DFT results

| compound | space group | method | remark | Co₂AgSb₄–Ni₂AgSb₄ mixing energy (R3̄m endmembers as reference) [meV/atom] |
|---|---|---|---|---|
| CoNiAgSb₄ | C2/m | DFT-LDA | doubtful: it includes the strain energy of another functional's geometry | 11.13 |
| Co3NiAg2Sb8 | Cm | DFT (r2SCAN) | doubtful: it includes the strain energy of another functional's geometry | 16.35 |